Computed values

Calculations on Zr$_4$PtSi$_4$ (space group C2/m) with r2SCAN yield a G of 82 GPa and an E of 209 GPa. Calculations on BSe (space group R-3m) with r2SCAN+rVV10 yield a G of 40 GPa and an E of 95 GPa. Calculations on Cr$_2$SiO$_4$ (space group I-42m) with r2SCAN+U yield a G of 55 GPa and an E of 142 GPa. With r2SCAN, we obtain for BeB9O13(OH)3 (space group P1) a G of 137 GPa and an E of 312 GPa. Calculations on Mn$_3$Pt$_2$Se$_8$ (space group C2/m) with r2SCAN yield a G of 26 GPa and an E of 65 GPa. With r2SCAN+rVV10, we obtain for RbZnSb (space group P6$_3$/mmc) a G of 21 GPa and an E of 51 GPa. With r2SCAN, we obtain for AgHg$_2$GaS$_4$ (space group I-4) a G of 18 GPa and an E of 49 GPa. Calculations on Ti4VGa (space group P21/m) with r2SCAN yield a G of 49.6 GPa and an E of 130 GPa. Calculations on Gd$_2$Cr$_3$S$_{12}$ (space group P-1) with r2SCAN yield a G of 26 GPa and an E of 68 GPa. With r2SCAN, we obtain for LiMn2RhPt2 (space group P4/mmm) a G of 68 GPa and an E of 173 GPa. Calculations on KLaRuH6 (space group F-43m) with r2SCAN yield a G of 28 GPa and an E of 73 GPa. With r2SCAN, we obtain for Li$_3$MnAl$_2$NbO$_7$ (space group Pc) a G of 97 GPa and an E of 240 GPa. Calculations on Cs$_3$AgI$_2$ (space group P-3m1) with r2SCAN yield a G of 7 GPa and an E of 17 GPa. Calculations on LaRhSb (space group Pnma) with r2SCAN yield a G of 38 GPa and an E of 101 GPa. With r2SCAN+rVV10, we obtain for Mg$_2$(CH$_2$O$_2$N)(BO$_3$) (space group P2$_1$) a G of 14 GPa and an E of 35 GPa. With r2SCAN+U, we obtain for V$_3$(PO$_4$)$_2$ (space group Cmce) a G of 85 GPa and an E of 215 GPa. With r2SCAN, we obtain for Gd$_3$Al$_5$O$_{12}$ (space group P-3m1) a G of 78 GPa and an E of 206 GPa. Calculations on VN (space group P6$_3$/mmc) with r2SCAN yield a G of 249.9 GPa and an E of 607 GPa. As measured, VN (Fm-3m) has a shear modulus of 159 GPa (isotropic average). As measured, VN (cubic, Fm-3m) has a Young's modulus of 380 GPa (298 K). With r2SCAN+rVV10, we obtain for SrGe4 (space group P21/m) a G of 30 GPa and an E of 75 GPa. With r2SCAN, we obtain for Ba$_2$Fe$_2$Zn$_2$GeAs$_3$ (space group Pm) a G of 28 GPa and an E of 73 GPa. Calculations on La2RuZn2Si3 (space group Amm2) with r2SCAN+rVV10 yield a G of 45.7 GPa and an E of 118 GPa. Calculations on Cr$_2$Se$_2$S (space group P2$_1$/m) with r2SCAN+rVV10 yield a G of 40 GPa and an E of 98 GPa. With r2SCAN+U, we obtain for Mg4NiMn3O8 (space group R-3m) a G of 100 GPa and an E of 250 GPa. Calculations on MnAl (space group P42/mmc) with r2SCAN yield a G of 66 GPa and an E of 165 GPa.